DFT results

| crystal | system | functional | remark | result |
|---|---|---|---|---|
| amorphous indium gallium oxide (In:Ga = 1:1 in atomic ratio) with interstitial hydrogen | 180-atom model no. 4, EF = E_CBM, chemical potential from ½H2 | r2SCAN | a learned potential made the glass; not checked against measurements; includes a lasting rearrangement of the glass | minimum formation energy across sites in the -1 charge state (O–H configuration with two electrons trapped nearby) -0.46 eV |
| interstitial hydrogen in amorphous indium gallium zinc oxide (In:Ga:Zn = 1:3:6) | 154-atom model no. 5, EF = E_CBM, chemical potential from ½H2 | DD-PBE0 | a learned potential made the glass; not checked against measurements | formation energy of the most favorable site in the +1 charge state -0.48 eV; formation energy at the most stable site in charge state -1 (hydride only at charge -1) 0.03 eV |
| amorphous gallium zinc oxide (Ga:Zn = 2:1 in atomic ratio) with interstitial hydrogen | 168-atom model no. 6, EF = E_CBM, chemical potential from ½H2 | DD-PBE0 | a learned potential made the glass; not checked against measurements | formation energy of the most favorable site in the +1 charge state 0.31 eV; formation energy at the most stable site in charge state -1 (hydride only at charge -1) -0.14 eV |
| vacant O site in amorphous In–Ga oxide (In:Ga = 1:5) | 180-atom model no. 1, EF = E_CBM, chemical potential from ½O2 | HSE06 | a learned potential made the glass; not checked against measurements | formation energy of the most favorable site in the +2 charge state 2.88 eV; formation energy of the most favorable site in the 0 charge state 2.98 eV |
| oxygen vacancy in amorphous In–Ga–Zn–O (In:Ga:Zn = 5:1:3) | 168-atom model no. 1, EF = E_CBM, chemical potential from ½O2 | r2SCAN | a learned potential made the glass; not checked against measurements; corrected for the glass's own relaxation; the neutral vacancy may ionise in a larger cell | formation energy of the most favorable site in the 0 charge state 2.58 eV |
| hydrogen interstitial in a-In2O3 | 180-atom model no. 7, EF = E_CBM, chemical potential from ½H2 | DD-PBE0 | a learned potential made the glass; not checked against measurements; includes a lasting rearrangement of the glass | minimum formation energy across sites in the -1 charge state (O–H configuration with two electrons trapped nearby) 0.00 eV |
| O-site vacancy in an amorphous InGaZnO4 model cooled at 3 K/ps | 168-atom model no. 2, EF = E_CBM, chemical potential from ½O2 | HISS | a learned potential made the glass; not checked against measurements | formation energy of the most favorable site in the +2 charge state 3.23 eV; formation energy of the most favorable site in the 0 charge state 3.30 eV |
| vacant O site in amorphous In–Zn oxide (In:Zn = 1:1) | 162-atom model no. 5, EF = E_CBM, chemical potential from ½O2 | HSE06 (relaxed in HSE06) | a learned potential made the glass; not checked against measurements; corrected for the glass's own relaxation | formation energy of the most favorable site in the +2 charge state 1.69 eV |
| amorphous gallium zinc oxide (Ga:Zn = 5:1 in atomic ratio) with interstitial hydrogen | mean over samples, Fermi level at the conduction band minimum, against ½H2 | HISS | a learned potential made the glass; not checked against measurements | formation energy of the most favorable site in the +1 charge state -0.05 eV; formation energy at the most stable site in charge state -1 (hydride only at charge -1) -0.16 eV |
| oxygen vacancy in amorphous In–Ga–Zn–O (In:Ga:Zn = 2:1:2) | 161-atom model no. 7, EF = E_CBM, chemical potential from ½O2 | HISS | a learned potential made the glass; not checked against measurements | formation energy of the most favorable site in the 0 charge state 2.42 eV |
| an O vacancy in amorphous In-Zn oxide (In:Zn = 1:3) | 153-atom sample no. 6, Fermi level at the conduction band minimum, against ½O2 | HISS | a learned potential made the glass; not checked against measurements | formation energy of the most favorable site in the +2 charge state 2.58 eV; formation energy of the most favorable site in the 0 charge state 2.96 eV |
| an O vacancy in amorphous In-Ga-Zn oxide (In:Ga:Zn = 10:1:1) | mean over samples, Fermi level at the conduction band minimum, against ½O2 | HSE06 (relaxed in HSE06) | a learned potential made the glass; not checked against measurements | formation energy of the most favorable site in the +2 charge state 1.21 eV; formation energy of the most favorable site in the 0 charge state 2.21 eV |